We ran BEEF-vdW on neutral $\mathrm{Va_{Ge}}$ (next to 2 Ge and 8 Mo) in Ge3 Mo4 V1 (space group C2/c) (calculated in a cell of 32 atoms) and found that its electronic DOS in a window of about ±0.4 eV centered on the Fermi energy is 0.712 states/eV per atom.

We ran DFT-r2SCAN on a (11-20)-oriented surface of C1 Sc1 Se1 Y1 (space group R3m) (5.4 Å thick) and found that its E$_{surf}$ is 1.46 J/m2.

We ran DFT-r2SCAN on $\mathrm{O_{C}}$ (site 1 of 2) in Nb$_4$AlC$_3$ MAX phase (doped with 16.7% oxygen) and found that its electronic DOS in a window of about ±0.4 eV centered on the Fermi energy is 0.377 states/eV per atom.

When a (110)-oriented surface of Co1 Rh4 (space group I4/m) (4.2 Å thick) is calculated with DFT-PBEsol, the electron work function is 4.68 eV.

When a (001)-oriented surface of hafnium(IV) sulfide (space group Fd-3m) (5.1 Å thick) is calculated with DFT-r2SCAN, the E$_{surf}$ is 0.58 J/m2.

When $\mathrm{Zn_{Hg}}$ (site 1 of 2) in B1 Cu1 Hg2 S4 (space group I-4) (1/8 substitution) is calculated with PET-MAD-S 1.6+D3(BJ) (machine-learned potential), the substitutional energy is -1.51 eV.

When Mo2GaC (space group R3m) is calculated with r²SCAN+D3(BJ), the electronic DOS in a window of about ±0.4 eV centered on the Fermi energy is 0.513 states/eV per atom.

When a sheet of Hf3TiTe8 (space group R-3m) (1 layer) is calculated with r²SCAN+D3(BJ), the calculated bandgap is 0.00 eV.

When Cu5 Ni3 (space group Cmmm) is calculated with PET-OMat-S (machine-learned potential), the heat of formation is 0.02 eV atom⁻¹.

We ran DFT-r2SCAN on Cs2BaZnCdS4 (space group Cm) and found that its atomic volume is 31.4 Å³ per atom.

When $\mathrm{Nb_{Mo}}$ (site 2 of 3) in C2 Ga2 Mo3 Ti1 (space group P3m1) (1/12 substitution) is calculated with HISS (remark: doubtful: the cell isn't fully relaxed), the electronic DOS in a window of about ±0.4 eV centered on the Fermi energy is 0.331 states/eV per atom.

When Ca3SnPb2Hg3O6Cl6 (space group Cm) is calculated with DFT-PBEsol, the atomic volume is 20.2 Å³ per atom.

When a (100)-oriented surface of Cu4 Ni4 Pt1 (space group I4/mmm) (15.2 Å thick) is calculated with DFT-r2SCAN, the net magnetic moment μ is 0.29 μ_B/atom.

We ran optB88-vdW on a (11-20)-oriented surface of Cu1 Ge2 La2 Pd1 (space group P-6m2) (6.4 Å thick) and found that its electronic DOS in a window of about ±0.2 eV centered on the Fermi energy is 0.793 states/eV per atom.

When a (110)-oriented surface of Mg5 Ni1 Zn4 (space group P4/mmm) (4.5 Å thick) is calculated with DFT-PBEsol (remark: doubtful: the cells may differ in a second way, such as a distortion that only some of them made, so their differences needn't come from the stated change), the E$_{surf}$ is 0.87 J/m2.

When the (11-20) surface of Fe3Co2Ni (space group P3m1) (4.9 Å film) is calculated with HISS (remark: not the ground state; doubtful: the cells may be in different spin or electronic states, so their differences needn't come from the stated change), the electronic DOS in a window of about ±0.2 eV centered on the Fermi energy is 0.134 states/eV per atom and the spin polarization ratio near the Fermi energy is 61.36 %.

When Co11 Ir1 (space group P-6m2) is calculated with MACE-MPA-0 (machine-learned potential), the heat of formation is 0.04 eV atom⁻¹.

We ran PBEsol+DMFT on Ru substituting for Ir in TiIrCoAl (space group F-43m) (1 in 8) and found that its long-time d-shell moment in the paramagnet (maximum over sites) is 0.669 μB and its instantaneous d-shell moment (maximum over sites) is 1.545 μB.

We ran AM05 on neutral $\mathrm{Vac_{As}}$ (4-fold site) in As3 Cd2 K1 Mg2 (space group R-3m) (32-atom cell, chemical potentials of the pure elements) (remark: doubtful: it includes the strain energy of another functional's geometry) and found that its E$_f$ is 2.07 eV.

We ran DFT-r2SCAN on a (100)-oriented surface of As2 Ga1 In4 Sb3 (space group Imm2) (8.9 Å thick) and found that its ionization energy is 4.82 eV.

When $\mathrm{In_{Ge}}$ in clinopyroxene CaZnGe$_2$O$_6$ (1/8 substitution) is calculated with DD-RSH-CAM (remark: doubtful), the calculated largest energy gap near the Fermi level is 3.760 eV.

When Tl2ReBr6 (space group C2/m) is calculated with vdW-DF2 (remark: not the ground state), the largest atomic spin magnetic moment is 2.247 μB.

When CaYSc2Se4 (space group P2/m) is calculated with DFT-r2SCAN, the electronic DOS in a window of about ±0.4 eV centered on the Fermi energy is 0.502 states/eV per atom.

We ran rVV10 on Zr2TiS2Se4 (space group C2/m) and found that its atomic volume is 24.0 Å³ per atom.